hexagonal GaN, Rh interstitial defect, in its lowest form at each charge by r2SCAN (remark: not checked against measurements) → relaxation volume (charge -1, Fermi level at the valence band top) 22.1 Å³, relaxation volume (charge -1, Fermi level at the conduction band bottom) 16.4 Å³, slope of the formation energy with tensile biaxial strain in the (001) plane (charge -1, Fermi level at the valence band top) -429 meV/%, slope of the formation energy with tensile strain under uniaxial stress along [100] (charge -1, Fermi level at the valence band top, minimum over orientations) -179 meV/%, slope of the formation energy with tensile strain under uniaxial stress along [100] (charge -1, Fermi level at the valence band top, maximum over orientations) -77 meV/%
non-crystalline InGaZnO$_4$ formed by cooling at 3 kelvin per picosecond, O atom (bonded to 2 In, 1 Ga and 1 Zn at 1.87 to 2.36 Å), defect-free, quenched sample 3 by r2SCAN (remark: such values missed their lab check; a learned potential made the glass) → quadrupole coupling C_Q of ¹⁷O 4.71 MHz, field-gradient asymmetry η 0.31
clean Si0.75Ge0.25(001)-2×1, band of the symmetric Ge-H stretch of GeH3 bonded to Si (one mode per cell) at the reacting site after the step GeH4(g) → GeH3* + H* (at the two atoms of one dimer (bare Si and bare Si)), 2.4 nm² cell by r²SCAN+rVV10 (remark: the product may have lower forms) → mean length of the stretching bonds 1.533 Å, Cartesian force constant between the bond's two atoms (along the bond) 15.4 eV/Å²
Zn$_4$SeS$_3$ [P$\bar{4}$3m, #215], Sb substitutional on Se, an ordered alloy by DD-RSH-CAM (remark: this method missed its lab check on levels) → emission width at 300 K (electron capture at charge 0) 0.38 eV
4H-SiC [P6$_3$mc, #186], defect pair of a Ge substitutional on Si and a H interstitial defect, 4H polytype, charge 0, spin 1/2, on the quasi-cubic site of Si, about Cs symmetry, nucleus: C with 4 Si at 1.89 to 1.91 Å and 1 H at 2.09 Å, 2.09 Å from the atom with the most spin by PBEsol on HSE06 geometries (remark: this charge is never the stable one) → isotropic ¹³C hyperfine coupling a 14.9 MHz, axial ¹³C hyperfine coupling b (A∥ = a + 2b) 4.70 MHz, net spin on the atom (in its Voronoi cell) 0.044 electrons
O in bcc Mo (at the Σ13 (431)[$\bar{1}$11] STGB), interstitial, 3.95 solute atoms per nm² by r²SCAN + Landauer transport (remark: this method missed its lab check on pure metals' clean boundaries; may not be converged) → specific resistance added to the clean boundary's 0.13 fΩ m², specific resistance 0.941 fΩ m², mean electron reflection probability 52.7 %, Landauer conductance per area 0.5598 ×10¹⁵ S/m²
AbC BaC-stacked antiparallel heterobilayer of PtSe$_2$ on SnS$_2$, sites lettered from the bottom, anions in capitals, strained to a common lattice by r²SCAN+rVV10 (remark: not checked against measurements) → energy relative to AbC AcB stacking 10.51 meV per unit cell, interlayer spacing between the facing atomic planes 3.099 Å, electrostatic potential step (vacuum above minus below) -123.9 mV, interlayer shear mode of rigid layers 15.4 cm-1, interlayer breathing mode of rigid layers 26.7 cm-1, electron transfer from the lower layer to the upper 2.86 ×10¹² cm⁻²
bare Co(0001) surface, bis(cyclopentadienyl)cobalt adsorbed on a full inhibitor layer of (dimethylamino)trimethylsilane (bound by SiMe3(NMe2) → SiC5H14N* + ½ H2; 2.0 per nm²), 1.47 nm² cell by transition-state theory on r²SCAN+rVV10 (remark: not checked against measurements; with estimated vibrations) → Arrhenius activation energy of molecular desorption (250 °C) 0.60 eV, log10 of the prefactor of molecular desorption in s⁻¹ (250 °C) 16.5, log10 of the rate constant of molecular desorption in s⁻¹ (150 °C) 9.3, log10 of the rate constant of molecular desorption in s⁻¹ (250 °C) 10.7, log10 of the rate constant of molecular desorption in s⁻¹ (350 °C) 11.6
Si(111), with one H on each top Si atom, ordered monolayer of the alkene C4H8 (Si-H* + R-CH=CH2 → Si-CH2CH2R*, R = ethyl), 3.91 molecules per nm², 2 per cell by rev-vdW-DF2 (remark: not checked against measurements) → reaction energy per molecule (from the uncoated surface and the gas, negative if favourable) -1.55 eV, reaction energy per area (from the uncoated surface and the gas, negative if favourable) -6.1 eV/nm²
clean TiN(100), reaction [C4H9S]* + Mo(MeCp)(CO)2(NO) → [C4H9S]Mo(MeCp)(CO)(NO)* + CO (Mo(MeCp)(CO)2(NO) = dicarbonyl(methylcyclopentadienyl)(nitrosyl)molybdenum) at a full inhibitor layer of butanethiol (bound by BuSH → C4H9S* + ½ H2; 5.6 per nm²), less one molecule per cell,, 1.78 nm² cell by optB88-vdW//r²SCAN+rVV10 (remark: not checked against measurements; an unconfirmed saddle; other bonds change too; the reference layer relaxed to a lower form) → transition-state energy (relative to the separated reactants) 1.62 eV, activation barrier (from the adsorbed state) 2.37 eV
N dopant at the O site of amorphous In-Ga-O with cation ratio In:Ga = 3:1 by r2SCAN (remark: a learned potential made the glass; not checked against measurements, and a related check on crystals missed; a single hole may be bound too weakly) → standard deviation over sites of the effective correlation energy U 0.44 eV
F on O's site in amorphous Ga-Zn oxide (Ga:Zn = 1:5), at an O site originally bonded to Ga at 1.84 Å, Zn at 1.96 Å, Zn at 2.06 Å, Zn at 2.15 Å, Fermi level at the conduction band minimum, against ½F2 and ½O2 by HSE06 (remark: a learned potential made the glass; not checked against measurements; one site in one model; the ion has left its site, so it's more like an interstitial near a neutral vacancy) → formation energy (charge -1) -0.09 eV
aqueous half-reaction [MoCl5(H2O)] + e⁻ ⇌ [MoCl5(H2O)]⁻ by ωB97M-V/SMD//B3LYP-D4 with no outer waters and a literature proton hydration energy (remark: this method missed its lab check; the method's mean absolute error on like measurements is 0.49 V) → standard reduction potential vs SHE 2.03 V
Zn-Ta co-doped wurtzite AlN with 25% Zn and 12.5% Ta on the cation sites, stress-free, one quasi-random Al30Zn12Ta6N48 cell, single domain by HSE06 (remark: not checked against measurements) → piezoelectric constant e33 1.68 C/m², piezoelectric constant e31 -0.45 C/m², piezoelectric constant e15 -0.24 C/m², piezoelectric constant e31,f of a clamped film -1.13 C/m²
Si$_2$H$_6$_ad on the Si termination of tetragonal MoSi$_2$(112) already bearing O adatoms at an areal density of 12.1 nm⁻², 1.24 nm² cell by rev-vdW-DF2 (remark: the surface itself rearranges; the layer has a lower arrangement that the search missed; may include a further rebuilding of the surface) → net Bader charge on the adsorbate 0.07 e, work function change on adsorption -0.67 eV, highest harmonic wavenumber of the adsorbate 2192 cm-1
amorphous HfO2 with 6.7 F per nm², ligand transfer F* + NbCl5 → Cl* + NbFCl4, which hands Cl to a top Hf atom (originally bonded to 5 F and 1 O), 1.19 nm² cell by RPBE//r²SCAN+rVV10 (remark: r2SCAN+rVV10 missed its lab check on barriers; a higher saddle may lie on the way; a lower path may exist; one patch of a glass that a learned potential made; the barrier may be largely the molecule's release from another site; the surface is metastable, as it has a lower form) → activation barrier (from the adsorbed state) 0.45 eV, transition-state energy (relative to the separated reactants) 1.17 eV, reverse barrier (from the adsorbed products) 0.31 eV
dissociation of adsorbed CH$_3$CHNCH$_3$ into adsorbed CH$_3$CNCH$_3$ and H on the Al/Rh-terminated RhAl(110) surface by RPBE//rev-vdW-DF2 (remark: not checked against measurements) → reaction energy (each species adsorbed separately) -0.48 eV
clean germanium (100) surface with buckled Ge-Ge dimers and p(2×2) periodicity, etch step (*Ge)2(*GeCl)GeCl → (*Ge)2GeCl2 + *Ge (Cl moving from its neighbour; once the site has reacted with 1 Cl2), 1.28 nm² cell by HSE06-D3(BJ)//r²SCAN+rVV10 (remark: r2SCAN+rVV10 missed its lab check on barriers) → activation barrier 1.50 eV
O vacancy in amorphous In–Ga–O with a cation ratio In:Ga of 2:1, 180-atom sample no. 4, Fermi level at the conduction band minimum, against ½O2 by HSE06 (remark: a learned potential made the glass; not checked against measurements) → lowest formation energy plus long-range migration barrier (charge +2) 2.97 eV
HfO$_2$(001) thin-film capacitor (polar Pca21 phase, LaO-terminated LaNiO$_3$(001) electrodes, short-circuited), 8 cation planes thick, cubic perovskite LaNiO3 strained to fit the film, abrupt single-domain model, polarization counted from cubic fluorite, at the interface that the polarization points toward by r²SCAN+rVV10 (remark: not checked against measurements; the electrode is strained by up to 6.6%; an electrode reconstructed) → areal density of contacts from the film's Hf to the electrode's La 30.6 per nm², shortest length of contacts from the film's Hf to the electrode's La 3.60 Å, mean length of contacts from the film's Hf to the electrode's La 3.66 Å
two-atom system of uncharged Mn and Rh in free space, lowest electronic state found, head-on collision, by centre-of-mass energy by scalar-relativistic PBE0 (remark: not checked against measurements) → distance of closest approach (at 1 eV) 1.725 Å, distance of closest approach (at 3 eV) 1.624 Å, distance of closest approach (at 10 eV) 1.450 Å, distance of closest approach (at 30 eV) 1.244 Å, distance of closest approach (at 100 eV) 1.013 Å, distance of closest approach (at 300 eV) 0.802 Å
V_Ge near the interface of a pseudomorphic Si$_{0.75}$Ge$_{0.25}$ epilayer on Si(001), 3.4 Å into the Si0.75Ge0.25 from interface 1, at a site bonded to 2 Ge + 2 Si, Fermi level at the VBM of Si0.75Ge0.25, against Ge by r2SCAN (remark: one site in one model; not checked against measurements) → formation energy (charge +2) 3.84 eV, formation energy (charge +1) 3.60 eV
the gas-phase ion-pair formation e⁻ + MoO2(OH)2 → MoO2(OH)⁺ + OH⁻ + e⁻ by PBE0-D3(BJ)//ωB97X-D3(BJ) (remark: not checked against measurements) → thermochemical threshold energy at 0 K 11.95 eV
the gas-phase dissociative electron attachment e⁻ + GeH2Cl2 → GeHCl2⁻ + H by CCSD(T)//ωB97X-D3(BJ) (remark: not checked against measurements) → thermochemical threshold energy at 0 K 0.45 eV